Calculated properties

titanium disilicide (#70), Os_Ti, Δμ_i ≤ 0 and vacancy E_f ≥ 0 as the only bounds on the rich limits, no limits from other compounds by r2SCAN (remark: not checked against measurements) → solution energy of Os under Ti-rich conditions, relative to bulk Os 0.75 eV, solution energy of Os under Si-rich conditions, relative to bulk Os -0.84 eV
hydroxylated α-cristobalite SiO2(101) (single silanols, 4.9 OH/nm²), N atom (in C9H24N3O3Zr; bonded to 2 C and Zr; one of 3 alike) of the adsorbed product of the step O-Zr(NEtMe)3* + O3 → O-Zr(NEtMe)2(NMeCHMe-OOOH)* (earlier: Zr(NEtMe)4 binds at O-H and loses NEtMe as HNEtMe), adsorbate coverage of 0.61 per nm² by r²SCAN+rVV10 (remark: the product may have lower forms) → internuclear distance of the nitrogen-carbon bond 1.45 Å, internuclear distance of the nitrogen-zirconium bond 2.06 Å, height z (z = 0 at the top heavy atom of the adsorbate-free surface) 2.5 Å
hydroxylated monoclinic ZrO2(-111), with 4.5 bridging OH per nm², surface Zr atom (bonded to 6 O, and to N of the adsorbate; 1.5 Å below the adsorbate-free surface's top heavy atom) beside intact adsorbed SiH(NMe2)3, coverage 0.75 per nm² by PBEsol ΔSCF on r²SCAN+rVV10 geometries (remark: its lab check passed, but had no case like this; a bond of the surface opens; less sure for a transition metal in a compound) → Zr 3d5/2 CLS relative to the substrate component -0.17 eV
amorphous Al2O3 on an amorphous InGaZn4O7 substrate, added S atom (bonded to 2 Zn at 2.24 to 2.26 Å, 1 Al at 2.29 Å and 1 Ga at 2.31 Å; 0.1 Å into the amorphous Al2O3 from the interface) at an O vacancy with added S (charge 0; 0.1 Å into the amorphous Al2O3 from the interface) in a stack by HSE06 ΔSCF (remark: atoms' shifts narrowly missed their lab check; one small model of the interface; includes a wider rearrangement of the stack) → core-level S 2p3/2 binding energy (on a scale that puts the mean O 1s line of the amorphous Al2O3 at 531 eV, calibrated to one measured line of each element) 161.98 eV
amorphous LaAlO3, reaction Al-O + H2 → Al-H + H-O of one molecule with one Al-O bond, at one 1.78 Å bond picked as typical, with the attacked Al bonded to 4 O, and the leaving O to 2 Al and 1 La at angles of 114° and 122° to the bond by r²SCAN+rVV10 (remark: this method missed its lab check on reaction energies; a learned potential made the glass; other bonds change too; the search is unsure in glasses with a metal) → G(products) − G(reactants) at 25 °C with each gas at 1 bar 2.17 eV, G(products) − G(reactants) at 400 °C with each gas at 1 bar 2.66 eV, G(products) − G(reactants) at 900 °C with each gas at 1 bar 3.32 eV
RuO4 on a Ge(100)-(2×1) slab whose dimer atoms each carry one Cl, 0.78 intact molecules per nm² by r²SCAN+rVV10 (remark: not checked against measurements; at best metastable, as a reacted form is lower in r2SCAN+rVV10; a bond of the surface opens) → energy of adsorption, negative when adsorption is favorable -0.87 eV
cubic SrTiO3 (Pm-3m) with Y on 6.25% of the Sr sites (1.0×10²¹ cm⁻³), periodic array of neutral dopants, at the undoped r2SCAN lattice, no spin-orbit coupling by TASK on r²SCAN geometries (remark: not checked against measurements; forms that distort the whole host were lower) → E_F − E_CBM 0.140 eV
hexagonal La2O3 (P-3m1), N on O's site, net spin 0 μB at charge +7 and 1 μB at charge +6, in a metastable form at charge +7 by r2SCAN (remark: it has rearranged away from the named sites; one charge is never the lowest (negative U); an unsure charge correction; one charge would lose its carrier to a band; the host also self-traps holes; from an extrapolated curve; such barriers missed their lab check, and real ones can be far lower) → Marcus barrier for valence-band hole capture by the +6 charge state 0.74 eV
H interstitial in amorphous In-Si-O (In:Si = 14:1), 152-atom cell, configuration 1, Fermi energy at the conduction band edge, ½H2 reference by DD-PBE0 (remark: a learned potential made the glass; not checked against measurements) → site-minimum formation energy, charge +1 -1.14 eV, formation energy at the energetically preferred site for net charge -1, taking only the hydride form for the -1 state 0.66 eV, minimum E_form over sites (q = -1, hydroxyl next to 2 trapped electrons) 0.94 eV
2H-molybdenum disulfide, Cu_Mo by HSE06 (remark: a less sure level; less sure for a partly filled d or f shell; a charge may not be stable; this method missed its lab check) → (−2/−1) level relative to the valence band maximum 1.09 eV, (−2/−1) level's depth below the conduction band minimum 0.26 eV
aqueous cleavage of the Si-O bond of Si-OH at a corner of the cage Si4O6, whose other corners bear H (a cluster model of SiO2) by acid hydrolysis with H3O⁺, 3 extra explicit H2O, [etchant] = 1 M, associative pathway by ωB97M-V/SMD//B3LYP-D4 (remark: this method missed its lab check; probably too high, as the hydronium must stay beside the bond) → Gibbs free energy of the third intermediate (adduct) relative to the separated reactants at 25 °C 63.0 kJ mol⁻¹, ΔG(TS4) vs. separated reactants (Si–O cleavage, 25 °C) 67.5 kJ mol⁻¹, Gibbs free energy change from the separated reactants to the product complex at 25 °C 35.4 kJ mol⁻¹
gas-phase reaction MoCp2 + Si(OOH)(OSiH3)3 → MoH(OOSi(OSiH3)3)Cp2, second reactant: a molecular model of a hydroperoxide; surface modeled: silica by r²SCAN-D4//ωB97X-D3(BJ) (remark: not checked against measurements) → enthalpy of activation at 298 K (triplet pathway, from separated reactants) 16.9 kJ mol⁻¹
non-crystalline In-Zn oxide of metal composition In:Zn = 5:1, In atom (bonded to 5 O at 2.01 to 2.26 Å), melt-quench model no. 5, without defects by r²SCAN with semicore states (remark: such values missed their lab check, which had only other elements; a learned potential made the glass; the sign means little, as η is near 1) → C_Q (e²qQ/h) of ¹¹⁵In 257 MHz
non-crystalline In-Zn oxide of metal composition In:Zn = 2:1, O atom (bonded to 4 In; 3.19 Å from the defect) at an O vacancy with one H 3.1 Å away (charge -1; as H on metal; the missing O was bonded to 3 In; the metals nearest to the vacant site are In at 1.5 Å, In at 2.1 Å, In at 2.4 Å, Zn at 2.4 Å and In at 3.6 Å) by r2SCAN (remark: such values missed their lab check; a learned potential made the glass; it may ionize in a larger cell; metals trap two of the electrons, and in HSE06 such forms are almost never as stable as charge +1; includes a lasting rearrangement of the glass) → C_Q(¹⁷O) -1.70 MHz, quadrupole asymmetry parameter η 0.55
amorphous HfO2 on an amorphous In3GaZn2O8 substrate, O atom (bonded to 3 Hf at 2.06 to 2.18 Å; 2.5 Å from the defect's centre; 0.8 Å into the amorphous HfO2 from the interface) at N on O's site with added H (charge 0; 0.9 Å into the amorphous In3GaZn2O8 from the interface) in a stack by HSE06 ΔSCF (remark: atoms' shifts narrowly missed their lab check; one small model of the interface) → oxygen 1s binding energy minus its average over the interior of the amorphous HfO2 lacking the defect 0.08 eV
free-standing (100) slab of polar orthorhombic (Pca21) ZrO2 with 6 cation layers, 1 Zn_Zr (top cation layer) + 1 V_O per 1×2 cell, cell area 51 Å², clean slab, polar axis ∥ [001] by r²SCAN+rVV10 (remark: this method missed its lab check; the doped film is only metastable with the dopants in the middle; includes a rearrangement of a face with the dopants in the middle) → segregation energy relative to the film midplane, with E_seg < 0 meaning segregation is favourable -1.686 eV per Zn
gas-phase ligand exchange via proton transfer Ga(CH3)3 + (CH3)2NNH2 → Ga(CH3N(CH3)NH)(CH3)2 + CH4 by transition-state theory with Eckart tunneling on PW6B95-D3(BJ)//ωB97X-D3(BJ) (remark: the same calculation in ωB97M-V missed its lab check on rates) → common logarithm of the high-pressure limiting rate coefficient in cm³ molecule⁻¹ s⁻¹ at 100 °C -23.2, common logarithm of the high-pressure limiting rate coefficient in cm³ molecule⁻¹ s⁻¹ at 200 °C -21.7, common logarithm of the high-pressure limiting rate coefficient in cm³ molecule⁻¹ s⁻¹ at 300 °C -20.5, common logarithm of the high-pressure limiting rate coefficient in cm³ molecule⁻¹ s⁻¹ at 400 °C -19.7
bare Cu(111), O atom (bonded to C and Si, and to Cu of the surface; one of 2 alike) of intact adsorbed Si(OMe)4, coverage 1.14 per nm² by r²SCAN ΔSCF on r²SCAN+rVV10 geometries (remark: its lab check passed, but had no case like this) → O 1s BE (vs. E_F, one-point calibration to experiment) 532.97 eV
dissociation of SiFI3* into SiFI2* and I* on the Si-terminated HfSi(210) surface (lattice parameters b < c < a) by RPBE//rev-vdW-DF2 (remark: an adsorbate has partly split; it probably has a faster way to split; no saddle, as the path falls straight to the products) → barrier along the proposed path, relative to the adsorbed reactant 0.24 eV
titanium monosilicide (#62), Sn_Ti, Δμ_i ≤ 0 and vacancy E_f ≥ 0 as the only bounds on the rich limits, no limits from other compounds by r2SCAN (remark: not checked against measurements) → solution energy of Sn under Ti-rich conditions, relative to bulk Sn 4.91 eV, solution energy of Sn under Si-rich conditions, relative to bulk Sn 3.30 eV
monoclinic hafnium oxide, Lu_Hf-Lu_Hf, overall spin moment 1 μB when the defect charge is -1, 0 μB when it is -2, metastable arrangement when it is -2 by HISS (remark: one charge is never the lowest (negative U); the pair isn't bound at some charges; the host also self-traps holes; from an extrapolated curve; such barriers missed their lab check, and real ones can be far lower) → classical activation energy for hole capture at charge -2, from the CC diagram 0.01 eV
melt-quenched amorphous InGaZnO4 (quench rate 3 K/ps), Zn atom (bonded to 4 O; to 5 O without the defect; 3.30 Å from the defect) at interstitial H (charge +1; as a hydroxyl; nearest metals Ga at 2.3 Å, Ga at 2.6 Å, In at 2.8 Å, Zn at 2.9 Å and In at 3.0 Å) by LAK on r²SCAN geometries (remark: such values missed their lab check; a learned potential made the glass; includes a lasting rearrangement of the glass) → ⁶⁷Zn NQCC (C_Q) 24.6 MHz
non-crystalline Ga-Zn oxide of metal composition Ga:Zn = 2:1, O atom (bonded to 2 Ga and 2 Zn at 1.93 to 2.01 Å), melt-quench model no. 4, without defects by r²SCAN with semicore states (remark: such values missed their lab check; a learned potential made the glass) → C_Q(¹⁷O) 2.67 MHz
bulk BP (F-43m) in which Ge substitutes for 3.12% of the B (N_Ge = 1.3×10²¹ cm⁻³), ordered neutral dopants, r2SCAN lattice parameters of the pristine host, site symmetry -43m by r2SCAN (remark: not checked against measurements) → mean bond distance between the germanium atom and its first neighbours 2.205 Å, magnitude of the Ge off-centring from the lattice site 0.00 Å, average first-nearest-neighbor (1NN) distance at the host site prior to substitution 1.964 Å